- Be2Sn2As3P(001) surface (C2, no. 5), terminated by As over Sn, from the bulk band edges: r2SCAN meta-GGA electron affinity 3.79 eV
- Hf3Ga2Sb(110) surface (Pbcm, no. 57), terminated by Sb over Hf: r2SCAN meta-GGA tensile surface stress averaged over directions 1.9 N/m
- Sr2BiScO6 (P21/c, no. 14), vacancy on the oxygen sublattice (V(O)), site 4e at 0.25 0.71 0.04: r2SCAN with HSE06 band edges (remark: further charges may be stable) unpaired electrons (charge +2) 0.00, unpaired electrons (charge +1) 1, unpaired electrons (charge 0) 0.00
- CuPt-ordered Ga0.5Al0.5As(01-18) surface, terminated by GaAlAs2 over GaAlAs2, from the bulk band edges: HSE06 hybrid DFT ionization potential 5.50 eV
- stannite Cu2CdSiTe4 (I-42m), Cu migration by the interstitial mechanism, charge: 1, path: the easiest: HSE06 on a learned potential's paths migration barrier 0.18 eV
- cubic perovskite CsHgF3: r2SCAN meta-GGA energy of formation -2.20 eV per atom
- Ba4Mn3ScO12 (R-3m, no. 166): r2SCAN meta-GGA computed band gap 0.00 eV
- K3HSe2O8(001) surface (C2/c, no. 15), terminated by a half-occupied layer of K over K and 2 O, from the bulk band edges: r2SCAN meta-GGA electron affinity 1.37 eV